When an O atom (bonded to 1 In and 3 Zn; 3.84 Å from the defect) at an O vacancy (charge +2; the missing O was bonded to 1 In, 1 Ga and 2 Zn; nearest metals Zn at 2.0 Å, Zn at 2.3 Å, In at 2.6 Å, Ga at 2.6 Å and In at 3.3 Å) in amorphous InGaZnO_x (In/Ga/Zn molar ratio 3/1/2) is calculated with HSE06 on r²SCAN geometries (remark: such values missed their lab check; a learned potential made the glass; the sign means little, as η is near 1), the ¹⁷O quadrupole coupling constant (C_Q) is 2.14 MHz.
We ran LAK on r²SCAN geometries on an O atom (bonded to 2 In and 2 Ga; 2.83 Å from the defect) at an O vacancy holding two H (charge 0; as two H on metals; the missing O was bonded to 1 In, 1 Ga and 2 Zn; nearest metals Zn at 2.0 Å, Zn at 2.0 Å, Ga at 2.5 Å, In at 2.8 Å and Zn at 3.1 Å) in amorphous InGaZnO_x (In/Ga/Zn molar ratio 2/1/2) (remark: such values missed their lab check; a learned potential made the glass; includes a lasting rearrangement of the glass) and found that its ¹⁷O quadrupole coupling constant (C_Q) is -2.41 MHz.
When an O atom (bonded to 2 In, 1 Ga and 1 Zn; 3.56 Å from the defect) at an O vacancy (charge 0; the missing O was bonded to 2 In and 1 Zn; nearest metals In at 1.3 Å, In at 2.2 Å, Zn at 2.8 Å, Ga at 3.2 Å and In at 3.5 Å) in amorphous InGaZnO_x (In/Ga/Zn molar ratio 3/1/1) is calculated with DFT-r2SCAN (remark: such values missed their lab check; a learned potential made the glass; includes a lasting rearrangement of the glass), the ¹⁷O quadrupole coupling constant (C_Q) is -4.13 MHz and the η (EFG) is 0.47.
We ran LAK on r²SCAN geometries on an O atom (bonded to 3 In and 1 Ga; 2.95 Å from the defect) at interstitial H (charge +1; as a hydroxyl; nearest metals Ga at 2.3 Å, In at 2.5 Å, Ga at 2.5 Å, Zn at 2.6 Å and Ga at 2.7 Å) in a-InGaZnO4 obtained at a quenching rate of 270 K ps⁻¹ (remark: such values missed their lab check; a learned potential made the glass) and found that its ¹⁷O quadrupole coupling constant (C_Q) is -2.27 MHz.
When an O atom (bonded to 1 In and 2 Zn at 1.90 to 2.10 Å) in amorphous In-Zn oxide (In:Zn = 1:2) (defect-free, quenched sample 1) is calculated with LAK on r²SCAN geometries (remark: such values missed their lab check; a learned potential made the glass), the ¹⁷O quadrupole coupling constant (C_Q) is 3.34 MHz.
We ran HSE06 on r²SCAN geometries on an O atom (bonded to 1 In and 2 Ga at 1.82 to 2.16 Å) in amorphous InGaZnO_x (In/Ga/Zn molar ratio 1/3/2) (melt-quench model no. 1, without defects) (remark: such values missed their lab check; a learned potential made the glass) and found that its ¹⁷O quadrupole coupling constant (C_Q) is 4.17 MHz.
We ran HSE06 on r²SCAN geometries on an O atom (bonded to 4 In; 3.01 Å from the defect) at interstitial H (charge -1; as H on metal; nearest metals In at 1.9 Å, In at 2.2 Å, In at 2.6 Å, In at 3.2 Å and In at 3.3 Å) in amorphous InGaZnO_x (In/Ga/Zn molar ratio 10/1/1) (remark: such values missed their lab check; a learned potential made the glass; usually not the lowest form at this charge; the sign means little, as η is near 1) and found that its ¹⁷O quadrupole coupling constant (C_Q) is 2.44 MHz.
When an O atom (bonded to 1 In, 1 Ga and 1 Zn; 2.74 Å from the defect) at an O vacancy (charge +2; the missing O was bonded to 4 In; nearest metals In at 2.1 Å, In at 2.2 Å, In at 2.6 Å, In at 2.9 Å and In at 3.5 Å) in amorphous InGaZnO_x (In/Ga/Zn molar ratio 2/1/1) is calculated with DFT-r2SCAN (remark: such values missed their lab check; a learned potential made the glass), the ¹⁷O quadrupole coupling constant (C_Q) is 3.01 MHz and the η (EFG) is 0.77.